According to HSE06-D3(BJ)//r2SCAN+rVV10, Mo(CO)6 adsorbed on a full inhibitor layer of hexanethiol (bound by HexSH + OH* → C6H13S* + H2O; 4.5 per nm²), less one molecule per cell, on amorphous Al2O3 with 7.2 OH/nm² (A = 1.11 nm² per cell) (remark: not checked against measurements; one patch of a glass that a learned potential made; the slab has a lower form) has an adsorption energy for molecular (undissociated) adsorption, negative if favorable of -0.58 eV.
According to ωB97X-D3(BJ), the vapor-phase ligand metathesis of HfF4 with Si2H6 giving HfHF3 and SiH3SiH2F has a Hf-H distance (new bond, first product) of 1.85 Å, a Mayer bond index for the Hf-H bond formed in the first product of 0.97, a Hirshfeld charge of Hf in the first product of 0.96 e, a length of the newly formed Si–F bond in the second product of 1.61 Å, a Si-F Mayer BO (bond formed, product 2) of 1.06 and a Hirshfeld charge q(Si) at the reaction site of product 2 of 0.33 e.